reaction SiF2(NCO)(g) + e⁻ → SiF(NCO)⁺(g) + F⁻(g) + e⁻ | CCSD(T)//ωB97X-D3(BJ) (remark: not checked against measurements) | thermochemical onset at 0 K 11.13 eV
the gas-phase dissociative ionization e⁻ + Ti(NMe2)3 → Ti(NMe2)2 + NMe2⁺ + 2 e⁻ | PBE0-D3(BJ)//ωB97X-D3(BJ) (remark: not checked against measurements; a ground state's spin is unsure; the ion is taken intact, though it has a lower isomer) | thermochemical onset at 0 K 12.12 eV
the gas-phase dissociative ionization e⁻ + BF3(SMe2) → BF2(SMe2)⁺ + F + 2 e⁻ | r²SCAN-D4//ωB97X-D3(BJ) (remark: not checked against measurements) | thermochemical onset at 0 K 12.40 eV
dissociative electron attachment to gas-phase GaHFCl yielding Cl⁻ and GaHF | PBE0-D3(BJ)//ωB97X-D3(BJ) (remark: not checked against measurements) | thermochemical onset at 0 K 0.76 eV
reaction MnO2Cl(g) + e⁻ → MnO2⁺(g) + Cl⁻(g) + e⁻ | B2GP-PLYP-D3(BJ)//ωB97X-D3(BJ) (remark: not checked against measurements; the double hybrid and the other functionals disagree; a ground state's spin is unsure; spin-contaminated; an electronic state is unsure) | thermochemical onset at 0 K 11.88 eV
dissociative ionization of gaseous CuF(NH2) into Cu(NH2) + F⁺ + 2 e⁻ by electron impact | r²SCAN-D4//ωB97X-D3(BJ) (remark: not checked against measurements; the double hybrid and the other functionals disagree) | thermochemical onset at 0 K 22.23 eV
dissociative electron attachment to gas-phase PO2F yielding F⁻ and PO2 | r²SCAN-D4//ωB97X-D3(BJ) (remark: not checked against measurements) | thermochemical onset at 0 K 1.74 eV
reaction CHClI(g) + e⁻ → CHI⁺(g) + Cl⁻(g) + e⁻ | PBE0-D3(BJ)//ωB97X-D3(BJ) (remark: not checked against measurements) | thermochemical onset at 0 K 8.93 eV